r2SCAN+rVV10//rev-vdW-DF2 gives Ru(Me-amd) adsorbed on Ru(10-15) precovered with 13.3 O per nm² (1.35 nm² cell, Me-amd: N,N'-dimethylacetamidinate) (remark: the same calculation in rev-vdW-DF2 missed its lab check on clean surfaces; the layer rearranges into a higher form than its reference, and a lower one may exist; the search may have missed a lower arrangement of the layer; it binds differently on the clean surface) a shift in adsorption energy vs. the clean surface (positive if weaker) of 1.85 eV.